Computed values

triclinic AgAuAl2 in P-1, No. 2 | r²SCAN+SOC | near-Fermi-level density of states (DOS, window half-width ≈ 0.4 eV) 0.203 states/eV per atom
δ-Al3Ni2, substitutional Sc impurity at the Al site (Sc_{Al}) (6-fold site), on 1 of 18 sublattice sites | mBEEF | near-Fermi-level density of states (DOS, window half-width ≈ 0.4 eV) 0.294 states/eV per atom